Computed values

baddeleyite-type HfO2, substitutional As on the O site (As_O), 0 charge state, spin-1/2, at the O site with 3 Hf neighbors at an average distance of 2.08 Å, near-C1 symmetry / r2SCAN on HSE06 geometries (remark: this charge is never the stable one) / net spin on all the As atoms 0.56 electrons / net spin on all the Hf atoms 0.11 electrons / net spin on all the O atoms 0.33 electrons
clean Ru(0001) surface, inhibitor layer of FC6H4NH2 (bound by FC6H4NH2 → C6H5NF* + ½ H2), 1.57 nm² surface unit cell / optB88-vdW//r2SCAN+rVV10 (remark: r2SCAN+rVV10 missed its lab check on layers' densities and losses) / saturation coverage (until sites run out or further molecules gain over 2.0 eV less than the first) 3.2 molecules per nm²
a-Si:H supercell of composition H12Si108 (hydrogen atomic fraction 10%), reaction Si-Si + H2 → Si-H + H-Si of one molecule with one Si-Si bond, arithmetic mean across 3 typical bonds / r2SCAN+rVV10 (remark: barely checked against measurements; a learned potential made the glass; some cells of the glass have a lower form; probably about 0.2 eV too low, to judge by coupled cluster on molecules) / transition-state energy (relative to the free gas and the empty glass) 2.04 eV
AsCu2 (P4/nmm) / r2SCAN + Boltzmann transport (remark: this method missed its lab check) / electron mean free path at 295 K, as ρλ over the phonon-limited resistivity (along a) 7.59 nm / electron mean free path at 295 K, as ρλ over the phonon-limited resistivity (along c) 7.85 nm / current-weighted electron mean free path at 295 K (along a) 8.02 nm / current-weighted electron mean free path at 295 K (along c) 7.96 nm
amorphous Al2O3 surface with an OH density of 7.2 nm⁻², reaction [C2H5O]* + Hf(NMe2)4 → NMe2* + [C2H5O]Hf(NMe2)3 (Hf(NMe2)4 = tetrakis(dimethylamido)hafnium) at a full inhibitor layer of ethanol (bound by EtOH + OH* → C2H5O* + H2O; 5.4 per nm²), less one molecule per cell,, 10 Pa gas pressure, 1.11 nm² cell / transition-state theory on HSE06-D3(BJ)//r2SCAN+rVV10 (remark: not checked against measurements; from a constrained structure, not a true saddle; one patch of a glass that a learned potential made; the separated products may be too high; the slab has a lower form; with estimated vibrations) / log10 of the net rate per site in s⁻¹, ignoring competing reactions (150 °C) -11.2 / log10 of the net rate per site in s⁻¹, ignoring competing reactions (250 °C) -10.1 / log10 of the net rate per site in s⁻¹, ignoring competing reactions (350 °C) -9.3
polar orthorhombic (Pca21) ZrO2 with Ti on 12.5% of the cation sites, (111) film at 0% biaxial strain, one quasi-random Zr28Ti4O64 cell, single domain, axis 1 the long one and 3 along the polarization as counted from fluorite / DFT-PBEsol (remark: not checked against measurements) / piezoelectric constant d33,f of a clamped film (along its normal) -4.08 pm/V
anatase TiO2 with 1 Ga for Ti and 1 interstitial Li in 8 formula units, lowest arrangement found, stress-free, space group P222, the ideal anatase cell's axes a ≤ b / DFT-PBEsol (remark: the same calculation in PBEsol on the r2SCAN+rVV10 structure missed its lab check) / optical permittivity along a 6.44 / optical permittivity along b 6.44 / optical permittivity along c 5.88
Sb_Pt in Pt(111) (site depth 4.6 Å) / rev-vdW-DF2 / height of Sb above the clean surface's top atoms -4.50 Å / displacement of Sb from the lattice site 0.07 Å / distance from Sb to the nearest Pt 2.78 Å / Bader charge of Sb 1.09 e / largest displacement of a host atom 0.09 Å
aqueous oxidation of the Si-C bond of Si(OSiH3)3-CH3 (a cluster model of a low-k organosilicate) by H2O2 with F⁻, multi-step oxidation pathway, 3 extra explicit waters, 1 mol L⁻¹ pre-associated etchant / ωB97M-V/C-PCM//B3LYP-D4 (remark: this method missed its lab check) / Gibbs energy of the reactant complex relative to the separated reactants (25 °C) 34.8 kJ/mol / Gibbs energy of the first transition state relative to the separated reactants (Si-O forms and H transfer, 25 °C) 74.9 kJ/mol / Gibbs energy of the intermediate relative to the separated reactants (adduct, 25 °C) 67.7 kJ/mol / Gibbs energy of the second transition state relative to the separated reactants (C-O forms, Si-C breaks, O-O breaks and H transfer, 25 °C) 161.0 kJ/mol / Gibbs energy of the product complex relative to the separated reactants (25 °C) -309.6 kJ/mol
polar orthorhombic (Pca21) ZrO2 with Sc on 6.25% of the cation sites and compensating vacancies on 1.56% of the O sites, (111) film at 0% biaxial strain, one quasi-random Zr30Sc2O63 cell, uniform polarization reversal with the polar and spacer layers swapping roles / r2SCAN+rVV10 / mean travel of the anions relative to the cations 0.540 Å / effective charge of an anion over its travel -1.97 e
amorphous In-Ga-Zn oxide (In:Ga:Zn = 4:1:1), Zn atom (bonded to 5 O; to 6 O without the defect; 3.80 Å from the defect) at an O vacancy (charge 0; the missing O was bonded to 4 In; nearest metals In at 1.7 Å, In at 1.9 Å, In at 2.4 Å, In at 2.7 Å and In at 3.5 Å) / DFT-r2SCAN (remark: such values missed their lab check; a learned potential made the glass) / quadrupole coupling C_Q of ⁶⁷Zn 14.1 MHz / field-gradient asymmetry η 0.48
bare Pt(111) versus amorphous HfO2 with 6.7 OH per nm², initial uptake of tetrakis(dimethylamido)hafnium after the inhibitor (dimethylamino)trimethylsilane (100 Pa; a layer with a one-molecule gap in each cell wherever it stays), precursor at 10 Pa / transition-state theory on r2SCAN+rVV10 (no better than guessing on published processes) (remark: this method missed its lab check on sticking probabilities; first steps on ideal surfaces, not a film's selectivity; one patch of a glass that a learned potential made; this approach missed its lab check on selectivity; uptake on HfO2 is rough; uptake on Pt(111) may be too high) / log10 of the uptake rate on Pt(111) over that on HfO2 (150 °C) 0.0 / log10 of the uptake rate on Pt(111) over that on HfO2 (250 °C) 0.0
rock-salt MgO with 2 Be for Mg in 16 formula units, one quasi-random cell, (001) film at -2% biaxial strain, space group P1 / r2SCAN+rVV10 (remark: not checked against measurements) / effective coordination number of Mg 5.9 / largest displacement of Mg from its ideal site 0.11 Å / largest displacement of O from its ideal site 0.18 Å
NH2/NH-terminated amorphous Si3N4 (4.3 NH2/nm², 4.3 NH/nm²), reaction MoO2Br2 → MoO2Br2* (in which the surface's Si-N bond parts) at a full inhibitor layer of acetic acid (bound by AcOH + NH2* → C2H3O2* + NH3; 4.3 per nm²), 10 Pa gas pressure, 1.16 nm² cell / transition-state theory on optB88-vdW//r2SCAN+rVV10 (remark: not checked against measurements; its edge-sharing tetrahedra may be unusually reactive; one patch of a glass that a learned potential made; the product can fall back, so it assumes a further step that takes 1 s; the slab has a lower form; with estimated vibrations) / log10 of the net rate per site in s⁻¹, ignoring competing reactions (250 °C) -3.2 / log10 of the net rate per site in s⁻¹, ignoring competing reactions (400 °C) -5.4 / log10 of the net rate per site in s⁻¹, ignoring competing reactions (550 °C) -6.9
CuAl2 (I4/mcm), P trapped at a vacancy of Cu, P next to 2 Cu and 8 Al, including the vacancy's formation, P taken from P2 gas, removed Cu referred to the pure element / RPBE on rescaled r2SCAN geometries (remark: not checked against measurements) / solution energy (without zero-point energy) 0.11 eV / solution energy (with zero-point energy from r2SCAN) 0.12 eV
wurtzite GaN (P63mc), interstitial N, charge +1, Cs symmetry, local vibrational mode: the highest of 2, mainly a stretch of N-N / RPBE at r2SCAN's lattice / harmonic wavenumber 1485 cm-1
O vacancy near the amorphous HfO2/amorphous InGa3Zn2O8 interface, 0.7 Å deep in the a-InGa3Zn2O8 layer measured from interface 1, bonded to 1 Ga, 1 Hf and 1 Zn / DFT-r2SCAN (remark: one site in one model; a metastable level in HSE06; the glass itself may hold the carrier; includes a wider rearrangement of the stack; not converged with the cell's size; the same calculation in HSE06 missed its lab check) / transition level above valence band of amorphous InGa3Zn2O8 (+1/0) 1.46 eV
InP (F-43m), in compression along [100], other stresses relaxed / DFT-r2SCAN / transverse strain (along [010], at 0.8% compressive strain) 0.3 % / transverse strain (along [010], at 2% compressive strain) 0.7 % / transverse strain (along [010], at 4% compressive strain) 1.5 % / transverse strain (along [010], at 6% compressive strain) 2.2 % / transverse strain (along [010], at 8% compressive strain) 3.1 % / transverse strain (along [010], at 10% compressive strain) 3.9 %
gas-phase dissociative ionization e⁻ + Mo(dmae) → Mo⁺ + dmae + 2 e⁻, dmae: 2-dimethylaminoethoxo / r2SCAN-D4//ωB97X-D3(BJ) (remark: not checked against measurements) / thermochemical threshold energy at 0 K 10.47 eV
quartz (O2Si) (P3_221), vacancy–Zr complex (V_O–Zr_Si), charge +2, atom: O with 3 Si at 1.77 to 1.84 Å, 1.8 Å from the defect / r2SCAN ΔSCF (remark: such values missed their lab check; an unsure alignment) / core-level O 1s binding-energy shift (relative to the perfect crystal) 3.41 eV / initial-state part of the O 1s shift (relative to the perfect crystal) 3.83 eV
reaction Rh(C2H4)2(acac)* + H* → Rh(C2H4)2* + Hacac* on Rh(111), Hacac: acetylacetone (enol), acac: acetylacetonate / RPBE//rev-vdW-DF2 (remark: this method puts whole depositions too far uphill) / reaction energy (each species adsorbed separately) -0.11 eV
monoclinic (P21/c) HfO2 with La on 6.25% of the cation sites and W on 3.12% of the cation sites, stress-free, one quasi-random Hf29La2WO64 cell / r2SCAN+rVV10 / effective coordination number of La 6.6 / mean bond length of La 2.349 Å / effective coordination number of Hf 6.7 / mean bond length of Hf 2.129 Å / effective coordination number of W 6.0 / mean bond length of W 1.958 Å
F_O defect in amorphous InGaZnO4 with a low mass density of 5.24 g cm⁻³, oxygen site, original nearest neighbors: Ga 1.82 Å, Zn 1.90 Å, In 2.11 Å / DD-PBE0 (remark: a learned potential made the glass; not checked against measurements; one site in one model) / transition level below conduction band (+1/-1) 0.21 eV
interstitial H near the a-Al2O3/a-InGaZnO4 interface, d = 0.8 Å from interface 1 into a-InGaZnO4, bonding: 1 O (q = +1), 1 Ga + 1 Zn (q = -1) / HISS (remark: one site in one model; shallow levels aren't counted) / stable charge across the gap of amorphous InGaZnO4 1 e
Mo(110)-(2×1) with 0.5 ML of O in threefold hollow sites, surface Mo atom (bonded to 2 O and 10 Mo, and to O of the adsorbate; 1.1 Å below the adsorbate-free surface's top heavy atom) beside intact adsorbed CO2, surface coverage 0.89 nm⁻² / r2SCAN+rVV10 / shortest bond length Mo-O 2.05 Å / longest bond length Mo-O 2.06 Å / shortest bond length Mo-Mo 2.66 Å / longest bond length Mo-Mo 3.38 Å / bond length Mo-O (to the adsorbate) 2.19 Å
Y-doped 180° (010) domain wall (Y on the Hf site) in the polar orthorhombic Pca2_1 phase of HfO2, defect of charge -1 at (0, 0, 0) in paraelectric parent coordinates, one per 53 Å² of Pbca-like wall, tetragonal pattern inverted, polar layers unshifted / r2SCAN+rVV10 (remark: not checked against measurements; uncorrected for its images' field, which can attract the wall) / binding energy to the wall (positive if they attract) 0.042 eV / size of its energy difference between the two domains 0.000 eV
near-interfacial V_O defect with one H atom added, a-HfO2 on a-In2O3, 0.0 Å deep in a-HfO2, measured from interface 1 / DFT-HSE06 (remark: one site in one model; the passivant doesn't stay bonded at the defect; its depth differs with its charge) / net spin moment (charge state +3) 0.00 μB / length of the H atom's shortest bond, to O (charge state +3) 0.988 Å / intrinsic atomic orbital (IAO) charge of the H atom (charge state +3) 0.38 e
AlRh (Pm-3m), (110) surface plane / r2SCAN+rVV10//rev-vdW-DF2 (remark: not checked against measurements) / surface energy 2.27 J/m2
polar orthorhombic (Pca21) HfO2 with La on 3.12% of the cation sites and F on 1.56% of the anion sites, no applied stress, Hf31LaO63F quasirandom supercell (one configuration), homogeneous reversal via polar-spacer layer interchange / HSE06 on r2SCAN+rVV10 geometries (remark: not checked against measurements; may be too low, as this method's own top may lie elsewhere) / switching barrier 45.1 meV per formula unit
acid hydrolysis of the Ge–O bond in the GeO2 cluster model Ge(OH)F2-OGe(OH)3 by aqueous H3O⁺, microsolvated by 3 extra waters, 1 mol/L etchant, associative route / ωB97M-V/C-PCM//B3LYP-D4 (remark: this method missed its lab check; probably too high, as the hydronium must stay beside the bond) / Gibbs energy of the reactant complex relative to the separated reactants (25 °C) 44.6 kJ/mol / Gibbs energy of the first transition state relative to the separated reactants (Ge-O forms, 25 °C) 57.9 kJ/mol / Gibbs energy of the first intermediate relative to the separated reactants (adduct, 25 °C) 32.6 kJ/mol / Gibbs energy of the second transition state relative to the separated reactants (Ge-O forms, 25 °C) 65.2 kJ/mol / Gibbs energy of the second intermediate relative to the separated reactants (adduct, 25 °C) 20.9 kJ/mol / Gibbs energy of the third intermediate relative to the separated reactants (adduct, 25 °C) 18.4 kJ/mol
4H-CSi, P–N complex (P_Si–N_C), minimum-energy configuration at every charge state / DD-r2SCAN (remark: the pair may not be bound; not checked against measurements) / lowest principal value of the elastic dipole (positive if it expands the crystal) (charge +2, Fermi level at the valence band top) -13.2 eV / middle principal value of the elastic dipole (positive if it expands the crystal) (charge +2, Fermi level at the valence band top) -4.1 eV / highest principal value of the elastic dipole (positive if it expands the crystal) (charge +2, Fermi level at the valence band top) -3.8 eV
gaseous TaCl(OEt), name: chloro(ethoxo)tantalum / binary-encounter-Bethe (BEB) theory on Hartree-Fock orbitals with an ωB97M-V threshold (remark: not checked against measurements; Hartree-Fock's electronic state may differ from DFT's; a ground state's spin is unsure; spin-contaminated) / electron-impact ionization rate coefficient (Maxwellian electrons, kT = 2 eV) 7.6e-16 m³/s / electron-impact ionization rate coefficient (Maxwellian electrons, kT = 3 eV) 4.6e-15 m³/s / electron-impact ionization rate coefficient (Maxwellian electrons, kT = 5 eV) 2.4e-14 m³/s / electron-impact ionization rate coefficient (Maxwellian electrons, kT = 10 eV) 1.1e-13 m³/s